Calculated properties

Within ωB97M-V//r²SCAN+rVV10 with a CCSD(T) cluster correction, the reaction N-SiH2Cl* + NH3 → N-SiH2(NH2)* + HCl (co-reactant's ligand exchange; following N-H* + SiH2Cl2 → N-SiH2Cl* + HCl; the grafted Si is bonded to one NH of the surface) on β-Si$_3$N$_4$(0001) surface with 6.0 NH$_2$/nm² and 6.0 NH/nm² (1.50 nm² cell) (remark: r2SCAN+rVV10 missed its lab check on barriers) is found to have an E$_a$, largest rise from a local minimum to a saddle point of 0.57 eV and a TS energy vs. separated reactants of 0.29 eV.
Within HISS, Fe on the Ti site in anatase TiO$_2$ (I4$_1$/amd, #141) (net spin 5 μB at charge -1 and 4 μB at charge -2) (remark: such values missed their lab check) is found to have an energy released on relaxing charge state -1 from the equilibrium geometry of charge state -2 to its own of 0.89 eV, a Huang-Rhys parameter for charge state -1, from the relaxed geometry of charge state -2 of 12, an energy of the effective phonon mode at charge -1, 1D configuration coordinate for the -1/-2 transition of 68 meV, an energy released on relaxing charge state -2 from the equilibrium geometry of charge state -1 to its own of 0.83 eV, a Huang-Rhys parameter for charge state -2, from the relaxed geometry of charge state -1 of 12 and an energy of the effective phonon mode at charge -2, 1D configuration coordinate for the -1/-2 transition of 64 meV.
CoH(PF$_3$)$_4$/Si$_2$H$_6$ thermal ALD of CoSi$_2$ (CoH(PF$_3$)$_4$ dosed first) on Co/Si-terminated CoSi$_2$(110) (doses: 10 Pa for 2 s then 100 Pa for 10 s, with 5 s purges) was studied in a mean-field microkinetic model on RPBE//rev-vdW-DF2 (worse than guessing on published processes) (remark: this model missed its lab check; growth from the precursor alone may be false; some by-products' volatility is assumed; no growth of CoSi2; that may be false, as this functional puts deposition too far uphill), where its net growth per cycle (GPC) of Co at 200 °C equals 0.00 atoms/nm², its net growth per cycle (GPC) of Si at 200 °C equals 0.00 atoms/nm², its net growth per cycle (GPC) of Co at 300 °C equals 0.00 atoms/nm², its net growth per cycle (GPC) of Si at 300 °C equals 0.00 atoms/nm², its net growth per cycle (GPC) of Co at 400 °C equals 0.00 atoms/nm² and its net growth per cycle (GPC) of Si at 400 °C equals 0.00 atoms/nm².
A Ga atom (with a share of the trapped electrons; neighbours O at 1.85, 1.85 and 1.90 Å; nearest metal Zn at 2.53 Å; 2.56 Å from the defect) at interstitial H (charge -1; as a hydroxyl; nearest metals Zn at 2.3 Å, Zn at 2.4 Å, Zn at 2.6 Å, Ga at 2.6 Å and Zn at 2.6 Å) in amorphous Ga-Zn oxide (Ga:Zn = 1:5) was studied in DFT (r2SCAN) (remark: such values missed their lab check; a learned potential made the glass; metals trap two of the electrons, and in HSE06 such forms are almost never as stable as charge +1; includes a lasting rearrangement of the glass), where its ⁷¹Ga quadrupolar coupling constant C_Q equals 8.8 MHz and its asymmetry parameter of the nuclear quadrupole interaction equals 0.68.
Within DD-PBE0, oxygen interstitial (O_i) in a-In-Ga-Zn-O with In:Ga:Zn = 2:1:3 (at a site where it rests at charge 0 as a peroxide ion, with O bonded to Zn at 1.98 Å, Zn at 2.06 Å, Zn at 2.07 Å, and O bonded to Zn at 1.92 Å, In at 2.20 Å) (remark: a learned potential made the glass; not checked against measurements, and a related check on crystals missed; a single hole may be bound too weakly; one site in one model) is found to have a (0/−) thermodynamic transition level below the conduction band edge of 0.74 eV, a (−/2−) thermodynamic transition level below the conduction band edge of 1.53 eV, a (0/−) thermodynamic transition level above the valence band edge of 2.27 eV and a (−/2−) thermodynamic transition level above the valence band edge of 1.49 eV.
Cleavage on the (10-10) plane of Ni2Al3 (P-3m1) (D513 structure, cut between atomic planes 1.16 Å apart, with Al outermost on one side and Ni and Al on the other) was studied in DFT (r2SCAN), where its rigid-body separation energy E$_{sep}$ at a crack opening of 0.15 Å equals 0.111 J m⁻², its rigid-body separation energy E$_{sep}$ at a crack opening of 0.3 Å equals 0.379 J m⁻², its rigid-body separation energy E$_{sep}$ at a crack opening of 0.45 Å equals 0.731 J m⁻², its rigid-body separation energy E$_{sep}$ at a crack opening of 0.6 Å equals 1.116 J m⁻², its rigid-body separation energy E$_{sep}$ at a crack opening of 0.8 Å equals 1.631 J m⁻² and its rigid-body separation energy E$_{sep}$ at a crack opening of 1.05 Å equals 2.211 J m⁻².
Within RPBE//rev-vdW-DF2, SiCl$_4$(ads) on NbSi$_2$(10$\bar{1}$2) with Si termination and a precoverage of 13.7 Si/nm² (1.53 nm² cell) (remark: the same calculation in rev-vdW-DF2 missed its lab check on clean surfaces; the layer has a lower arrangement that the search missed) is found to have an E$_{ads}$ (negative if bound) of 0.26 eV and a shift in adsorption energy vs. the clean surface (positive if weaker) of 0.04 eV.
Within PBEsol on HSE06 geometries, Ti on Hf's site next to Zr on Hf's site in HfO2 (Pca21) (charge -2, spin 1, about C1 symmetry, nucleus: Hf with 7 O at 2.06 to 2.28 Å, 3.51 Å from the atom with the most spin) (remark: the electron may be partly the host's own) is found to have a Voronoi atomic spin population ρ of 0.007 electrons.
Within G0W0@ωB97X-D3(BJ)//ωB97X-D3(BJ), gaseous BMe2(OCH2CF3) (name: dimethyl(2,2,2-trifluoroethoxy)borane) (remark: not checked against measurements) is found to have an IE of occupied level 17, numbered from the top with degenerate levels merged of 20.4 eV, an IE of occupied level 18, numbered from the top with degenerate levels merged of 22.4 eV, an IE of occupied level 19, numbered from the top with degenerate levels merged of 22.6 eV, an IE of occupied level 20, numbered from the top with degenerate levels merged of 23.2 eV, an IE of occupied level 21, numbered from the top with degenerate levels merged of 25.3 eV and an IE of occupied level 22, numbered from the top with degenerate levels merged of 32.5 eV.
An O atom (bonded to 4 Ga; to 3 Ga without the defect; 2.28 Å from the defect) at an O vacancy holding two H (charge +2; as one H on metal and a hydroxyl; the missing O was bonded to 3 Ga; nearest metals Ga at 1.9 Å, Ga at 2.0 Å, Ga at 2.4 Å, In at 3.3 Å and Ga at 3.3 Å) in amorphous In-Ga oxide (In:Ga = 1:1) was studied in LAK on r²SCAN geometries (remark: such values missed their lab check; a learned potential made the glass), where its ¹⁷O quadrupole coupling constant (C_Q) equals 2.62 MHz.
Re on Ta's site in amorphous TaB2 (mean over sites) was studied in PBEsol on r²SCAN geometries (remark: not checked against measurements; a learned potential made the glass), where its E$_f$ of the substitutional defect relative to bulk Re and bulk Ta equals 1.48 eV.
Within G0W0@ωB97X-D3(BJ)//ωB97X-D3(BJ), gaseous MnOBr (name: bromooxomanganese) (remark: not checked against measurements; spin-contaminated) is found to have an IE of occupied level 1, numbered from the top with degenerate levels merged of 10.3 eV, an IE of occupied level 2, numbered from the top with degenerate levels merged of 10.7 eV, an IE of occupied level 3, numbered from the top with degenerate levels merged of 10.9 eV, an IE of occupied level 4, numbered from the top with degenerate levels merged of 11.2 eV, an IE of occupied level 5, numbered from the top with degenerate levels merged of 11.5 eV and an IE of occupied level 6, numbered from the top with degenerate levels merged of 11.8 eV.
Se-site-doped 2H-WSe$_2$ (P63/mmc) with an atomic ratio P/(Se + P) of 1% (3.2×10²⁰ cm⁻³) (bulk layered crystal, periodic array of neutral dopants, at the undoped r2SCAN+rVV10 lattice, no spin-orbit coupling) was studied in TASK on r²SCAN+rVV10 geometries (remark: the same calculation in HSE06 missed its lab check), where its optical effective mass of the undoped host at the same hole concentration in the rigid-band approximation equals 0.819 m_0 and its unscreened plasma energy of the undoped host in the rigid-band approximation at the same hole concentration equals 0.737 eV.
Within PBEsol on r²SCAN geometries, Na on the Si site in Ni$_3$Si (Pm$\bar{3}$m, #221) (remark: not checked against measurements) is found to have a solution energy of Na relative to bulk Na and bulk Si of 4.46 eV.
Intact adsorbed HNEt2 on clean Rh(111) (coverage 1.01 per nm²) was studied in r²SCAN on r²SCAN+rVV10 geometries, where its Φ (with adsorbate) equals 3.84 eV.
interstitial O near the interface of amorphous Al2O3 on amorphous InGa3Zn2O8 (0.8 Å into the amorphous InGa3Zn2O8 from interface 1, bonded to 1 O + 1 Zn at charge +1, bonded to 1 Al + 1 Ga + 1 Zn at charge -2) was studied in hybrid DFT (HSE06) (remark: one site in one model; a metastable level; includes a wider rearrangement of the stack; the defect moves or rebonds away from this site; not converged with the cell's size; its depth differs with its charge; this method missed its lab check; includes rebonding), where its Franck–Condon (vertical) transition level from charge -1 to -2, above E$_v$ of a-InGa$_3$Zn$_2$O$_8$ equals 3.49 eV, its lattice relaxation energy following the vertical -1 → -2 transition equals 2.04 eV, its Franck–Condon (vertical) transition level from charge -2 to -1, above E$_v$ of a-InGa$_3$Zn$_2$O$_8$ equals 0.29 eV, its lattice relaxation energy following the vertical -2 → -1 transition equals 1.16 eV and its mass-weighted atomic displacement on charge capture or emission, ΔQ (-1/-2) equals 10.4 amu^½ Å.